With HSE06, we obtain for tetragonal Dy₂Pt₂BiSb (space group No. 115) (remark: doubtful: it includes the strain energy of another functional's geometry) a mixing energy relative to DyPtSb and DyPtBi in the F4̄3m structure of -469.4 meV atom⁻¹.